With ωB97M-V/SMD//B3LYP-D4, we obtain for the second transition state in the aqueous cleavage of the Si-N bond of Si(NH2)3-NHSi(OH)3 (a cluster model of silicon nitride) by acid hydrolysis with H3O⁺ (3 further explicit waters, etchant at 1 mol/L, associative path; at this point: H transfer) a Si-N Wiberg bond order (bond to the leaving group) of 0.71, an intrinsic atomic orbital charge on the central Si of 1.73 e and an intrinsic atomic orbital charge on the leaving N of -1.21 e.
With ωB97M-V/SMD//B3LYP-D4, we obtain for the second transition state in the aqueous cleavage of the Si-N bond of Si(NH2)2F-N(SiH3)2 (a cluster model of silicon nitride) by water (helped by H3PO4) (3 further explicit waters, etchant at 1 mol/L, associative path; at this point: H transfer) a Si-N Wiberg bond order (bond to the leaving group) of 0.74, an intrinsic atomic orbital charge on the central Si of 1.81 e and an intrinsic atomic orbital charge on the leaving N of -1.32 e.
With ωB97M-V/SMD//B3LYP-D4, we obtain for the second intermediate in the aqueous cleavage of the Si-N bond of Si(OSiH3)2(NH2)-NHSiH3 (a cluster model of silicon oxynitride) by HF (3 further explicit waters, etchant at 1 mol/L, associative path; at this point: adduct) a Si-N Wiberg bond order (bond to the leaving group) of 0.68, an intrinsic atomic orbital charge on the central Si of 1.79 e, an intrinsic atomic orbital charge on the leaving N of -1.19 e and a Si-F Wiberg bond order (new bond) of 0.47.
With ωB97M-V/SMD//B3LYP-D4, we obtain for the sixth intermediate in the aqueous cleavage of the Si-N bond of Si(CH3)(NH2)2-NHSiH3 (a cluster model of SiCN) by HF (3 further explicit waters, etchant at 1 mol/L, associative path; at this point: adduct) a Si-N Wiberg bond order (bond to the leaving group) of 0.38, an intrinsic atomic orbital charge on the central Si of 1.68 e and an intrinsic atomic orbital charge on the leaving N of -0.92 e.
Calculations on the second transition state in the aqueous cleavage of the Si-N bond of Si(NHSiH3)2F-NHSiH3 (a cluster model of silicon nitride) by HF with H3O⁺ (3 further explicit waters, etchant at 1 mol/L, its parts already together, associative path; at this point: H transfer) with ωB97M-V/SMD//B3LYP-D4 yield a Si-N Wiberg bond order (bond to the leaving group) of 0.83, an intrinsic atomic orbital charge on the central Si of 1.84 e and an intrinsic atomic orbital charge on the leaving N of -1.16 e.
Calculations on the fifth transition state in the aqueous cleavage of the Si-N bond of Si(NHSiH3)3-NH2 (a cluster model of silicon nitride) by HF with H3PO4 (3 further explicit waters, etchant at 1 mol/L, its parts already together, associative path; at this point: H transfer) with ωB97M-V/SMD//B3LYP-D4 yield a Si-N Wiberg bond order (bond to the leaving group) of 0.44, an intrinsic atomic orbital charge on the central Si of 1.75 e and an intrinsic atomic orbital charge on the leaving N of -0.76 e.
With ωB97M-V/SMD//B3LYP-D4, we obtain for the second transition structure in the reaction where the HF2⁻ anion cleaves the Si–N bond of Si(OH)3–NH2 (a molecular model of silicon nitride) in water (3 further explicit waters, etchant at 1 mol/L, associative path; at this point: Si-N breaks) a Si-N Wiberg bond order (bond to the leaving group) of 0.17, an intrinsic atomic orbital charge on the central Si of 1.94 e and an intrinsic atomic orbital charge on the leaving N of -0.82 e.
Calculations on the fifth transition state in the aqueous cleavage of the Si-N bond of Si(NH2)(OH)2-NH2 (a cluster model of silicon nitride) by HF with H3O⁺ (3 further explicit waters, etchant at 1 mol/L, its parts already together, associative path; at this point: Si-N breaks and H transfer) with ωB97M-V/SMD//B3LYP-D4 yield a Si-N Wiberg bond order (bond to the leaving group) of 0.08, an intrinsic atomic orbital charge on the central Si of 1.99 e and an intrinsic atomic orbital charge on the leaving N of -0.86 e.